Computed values

Task: estimate the ωB97M-V//ωB97X-D3(BJ) result for ion-pair production in the gas phase (e + SbBr₃ → SbBr₂⁺ + Br⁻ + e) (remark: not checked against measurements).
Answer: thermochemical threshold energy at 0 K 7.55 eV

Q: What does HSE06 + transition-state theory with r²SCAN prefactors give for oxygen vacancy (V_O) in amorphous InGaZnO₄ quenched at 270 K/ps (structure 5, 168 atoms per cell) (remark: a learned potential made the glass; not checked against measurements; corrected for the glass's own relaxation; a lower path may be missing)?
A: The log10 of the defect's diffusivity in cm²/s (charge +2, at 100 °C) is -15.8, the log10 of the defect's diffusivity in cm²/s (charge +2, at 200 °C) is -13.0, the log10 of the defect's diffusivity in cm²/s (charge +2, at 300 °C) is -11.2 and the log10 of the defect's diffusivity in cm²/s (charge +2, at 400 °C) is -10.0.

Task: estimate the HSE06+rVV10 on r²SCAN+rVV10 geometries result for single Y atom on suspended single-layer 1T-PtS₂ with one V_S in the top face (adsorbed from above, 47-atom sheet supercell).
Answer: highest filled level relative to the vacuum (on the atom's side) -5.68 eV and lowest empty level relative to the vacuum (on the atom's side) -5.14 eV

Task: estimate the r²SCAN+rVV10 result for adsorption structure of SF₆ on bare, non-hydroxylated β-Ga₂O₃(010) (molecular adsorption, coverage 0.73 nm⁻²) (remark: the surface is metastable, as it has a lower form).
Answer: net Bader charge on the adsorbate -0.01 e and vacuum level shift on adsorption -0.44 eV

Q: What does r2SCAN give for an O atom (bonded to 1 In and 2 Ga; 3.06 Å from the defect) at an O vacancy (charge 0; the missing O was bonded to 1 In and 2 Ga; nearest metals In at 1.6 Å, Ga at 1.7 Å, Ga at 2.9 Å, In at 3.1 Å and Zn at 3.4 Å) in amorphous In-Ga-Zn oxide (In:Ga:Zn = 1:2:1) (remark: not checked against measurements; a learned potential made the glass; includes a lasting rearrangement of the glass; with the core hole its sign may differ)?
A: The initial-state O 1s binding-energy shift (relative to its element's mean in the defect-free film) is 0.09 eV and the initial-state O 1s binding-energy shift (relative to the same atom without the defect) is -0.27 eV.

Q: What does ωB97M-V//ωB97X-D3(BJ) give for the gas-phase ion-pair formation e⁻ + BH2(OH) → BH2⁺ + OH⁻ + e⁻ (remark: not checked against measurements)?
A: The thermochemical threshold energy at 0 K is 12.98 eV.

Q: What does rev-vdW-DF2//r²SCAN+rVV10 give for gaseous GaF(CH3)2 (remark: only r2SCAN+rVV10 has a lab check's verdict)?
A: The dimerisation energy (per dimer, negative if bound) is -1.49 eV.

Task: estimate the PBEsol result for CSL Σ3 asymmetric tilt grain boundary (22-1)/(001), common axis [1-10], in fcc rhodium (remark: not checked against measurements).
Answer: work of separation 4.30 J/m²

Q: What does ωB97X-D3(BJ) give for gaseous La(SMe)3⁺ (doublet, cation of: tris(methanethiolato)lanthanum)?
A: The zero-point energy is 3.187 eV.

Q: What does ωB97M-V//ωB97X-D3(BJ) give for the gas-phase reaction Ru(dmbd)(CO)2 + C6H5OH → RuH(OC6H5)(dmbd)(CO)2 (second reactant: a molecular model of a phenolic hydroxyl; surface modeled: an oxidised carbon mask, or a resist; dmbd: 2,3-dimethylbutadiene)?
A: The Eckart tunneling factor at the highest transition state (100 °C) is 2.4, the Eckart tunneling factor at the highest transition state (200 °C) is 1.7, the Eckart tunneling factor at the highest transition state (300 °C) is 1.4 and the Eckart tunneling factor at the highest transition state (400 °C) is 1.3.

Q: What does r²SCAN+rVV10 on rescaled PBEsol geometries give for manganese as a solute on the (111) face of cubic Cu [Fm-3m, cubic] (close-packed A step (square microfacet), unreconstructed vicinal (557) surface, terrace width 12.4 Å, one Mn per 7.6 Å of step length) (remark: not checked against measurements; a single point with large forces left, so relaxing it would change the energy; the binding is too near zero to tell its sign)?
A: The binding energy to the step (from its best terrace site to its best step site, positive if it gathers at steps) is 0.02 eV, the change in the step energy per length (on moving the Mn from the terrace to the step) is -3 meV/Å, the log10 of the ratio of its best step site's occupancy to its best terrace site's (dilute Boltzmann estimate at 25 °C) is 0.4, the log10 of the ratio of its best step site's occupancy to its best terrace site's (dilute Boltzmann estimate at 200 °C) is 0.3 and the log10 of the ratio of its best step site's occupancy to its best terrace site's (dilute Boltzmann estimate at 400 °C) is 0.2.

Q: What does r²SCAN+rVV10 give for the reaction B-O-H* + Hf(NMe2)4 → B-O-Hf(NMe2)3* + HNMe2 (next cycle's ligand exchange; following O-H* + BCl3 → O-BCl2* + HCl and then O-BCl2* + H2O → O-BCl(OH)* + HCl and then O-BCl(OH)* + H2O → O-B(OH)2* + HCl; the grafted B is bonded to one O of the surface) on OH-terminated α-cristobalite SiO₂(101), 4.9 single SiOH/nm² (A = 1.63 nm² per surface cell)?
A: The Bader charge of the reacting O atom at the transition state is -1.46 e, the Bader charge of the reacting H atom at the transition state is 0.55 e, the Bader charge of the reacting Hf atom at the transition state is 2.47 e and the Bader charge of the reacting N atom at the transition state is -1.26 e.